First-principles data

compound & space group & system & functional & remark & electron affinity [eV] & expt. \\
\hline
thortveitite-type In2O7Si2(110) surface & - & 5.2 Å film & DFT-PBEsol & - & 5.2 & - \\
InAlS3 & R3c & (11-20) surface, 12.6 Å film & DFT-PBEsol & - & 5.1 & - \\
Br2Cs3H(11-20) surface & P-6m2, no. 187 & 4.9 Å film & DFT-PBE & - & 1.2 & - \\
Li2GaAlO4 & C2/m & (010) surface, 4.3 Å film & HSE06@PBE & - & 3.1 & - \\
MoSe3TeW & - & nanosheet & optB86b-vdW & doubtful & 4.2 & - \\
anti-CdCl2-type Cs2O(11-20) surface & R-3m, no. 166 & 18.6 Å film & PBEsol+D3(BJ) & - & 1.4 & Cs2O (R-3m): electron affinity 0.6 eV (approximate) \\
BiSbTe3 & R3m, no. 160 & nanosheet, 1 layer & HSE06@PBE & doubtful & 4.0 & - \\
C2GeSi3(110) surface & C2221, no. 20 & 4.5 Å film & DFT-PBE & - & 4.2 & - \\
CaMg2Sb2(0001) surface & P-3m1, no. 164 & 14.9 Å film & DFT-PBEsol & - & 2.8 & - \\
PtS2 & P-3m1, no. 164 & nanosheet, 2 layers & DFT-PBE & - & 4.7 & - \\
4H-S2Sn & - & nanosheet, 1 layer & PBE+D3 & - & 5.2 & S2Sn (P-3m1): electron affinity 4.16 eV (single crystal, 300 K, slight surface contamination, possible band bending, XPS and IPES) \\
2H-CSi(10-10) surface & - & 16.0 Å film, hydrogen-capped & DFT-PBEsol & - & 2.5 & - \\